DFT results

When a C-for-O substitution in beta-Ga2O3 (threefold O site adjacent to two tetrahedral Ga, charge -1, 1 unpaired electron(s), free carriers not included as scatterers, 1e20 /cm³, mean over directions) is calculated with r²SCAN + T-matrix and Boltzmann transport (remark: this method missed its lab check on dopants that give free carriers; the defect's scattering is probably a little low; leaves out scattering by the defect's spin or reorientation), the kL (T = 200 K) is 29.0 W m-1 K-1, the kL (T = 400 K) is 12.8 W m-1 K-1 and the kL (T = 600 K) is 8.36 W m-1 K-1.
We ran PBEsol (partly with r²SCAN force constants) + T-matrix and Boltzmann transport on Be on C's site in C (space group Fd-3m) (charge +1, 3 unpaired electrons, no free-carrier scattering, 1e20 defects/cm³) (remark: the same calculation in r2SCAN missed its lab check on dopants that give free carriers; leaves out scattering by the defect's spin or reorientation; from a small supercell, whose images affect the defect strongly) and found that its kL (T = 200 K) is 1810 W m-1 K-1, its kL (T = 400 K) is 653 W m-1 K-1 and its kL (T = 600 K) is 491 W m-1 K-1.
We ran HSE06 (partly with r²SCAN force constants) + T-matrix and Boltzmann transport on a S-for-N substitution in beta-N4Si3 (site: N 2c (3-fold axis), charge state: -1, 1E20 defects/cc, w/o free-carrier scattering, directional avg.) (remark: the same calculation in r2SCAN missed its lab check on dopants that give free carriers; the defect's scattering is probably a little low; this method makes the pure crystal's conductivity far too high) and found that its kL (T = 200 K) is 153 W m-1 K-1, its kL (T = 400 K) is 78.2 W m-1 K-1 and its kL (T = 600 K) is 54.5 W m-1 K-1.
When a La-for-In substitution in bixbyite In2O3 (space group Ia-3) (In site with C2 symmetry, charge state +2, free-carrier scattering neglected, defect concentration 1 × 10²⁰ cm⁻³) is calculated with PBEsol (partly with r²SCAN force constants) + T-matrix and Boltzmann transport (remark: the same calculation in r2SCAN missed its lab check on dopants that give free carriers; the defect's scattering is probably a little low; rough, as an atom is too loosely held to be harmonic), the kL (T = 200 K) is 10.0 W m-1 K-1, the kL (T = 400 K) is 5.97 W m-1 K-1 and the kL (T = 600 K) is 4.49 W m-1 K-1.
When Ag on Zn's site in ZnInGaO4 (space group R3m) (ordered model, charge +1, no free-carrier scattering, 1e20 defects/cm³, averaged over directions) is calculated with HSE06 (partly with r²SCAN force constants) + T-matrix and Boltzmann transport (remark: the same calculation in r2SCAN missed its lab check on dopants that give free carriers; the defect's scattering is probably a little low; the real, disordered material conducts heat much less well), the kL (T = 200 K) is 28.6 W m-1 K-1, the kL (T = 400 K) is 13.5 W m-1 K-1 and the kL (T = 600 K) is 8.99 W m-1 K-1.
When a W-for-Ga substitution in AsGa (neutral charge state, 1 unpaired electron, defect concentration 1 × 10²⁰ cm⁻³) is calculated with HSE06 (partly with r²SCAN force constants) + T-matrix and Boltzmann transport (remark: the same calculation in r2SCAN missed its lab check; leaves out scattering by the defect's spin or reorientation; from a small supercell, whose images affect the defect strongly; the force constants are rough), the kL (T = 200 K) is 38.8 W m-1 K-1, the kL (T = 400 K) is 22.2 W m-1 K-1 and the kL (T = 600 K) is 15.5 W m-1 K-1.
We ran HSE06 (partly with r²SCAN force constants) + T-matrix and Boltzmann transport on a Zr-for-Al substitution in sapphire (Al2O3) (neutral defect, S = 1/2, concentration 1 × 10²⁰ cm⁻³, directionally averaged) (remark: the same calculation in r2SCAN missed its lab check; leaves out scattering by the defect's spin or reorientation) and found that its kL (T = 200 K) is 41.3 W m-1 K-1, its kL (T = 400 K) is 19.9 W m-1 K-1 and its kL (T = 600 K) is 13.8 W m-1 K-1.
We ran r²SCAN + T-matrix and Boltzmann transport on a Ca-for-C substitution in 4H-CSi (4H host, Ca at a hexagonal C site (off-site relaxed), charge +3, 1 unpaired electron, without free-carrier scattering, 1e20 defects per cm³, averaged over all directions) (remark: this method missed its lab check on dopants that give free carriers; the defect's scattering is probably a little low; leaves out scattering by the defect's spin or reorientation; may not be converged in the phonon mesh; rough, as its electronic state depends on the k-points) and found that its kL (T = 200 K) is 209 W m-1 K-1, its kL (T = 400 K) is 104 W m-1 K-1 and its kL (T = 600 K) is 76.0 W m-1 K-1.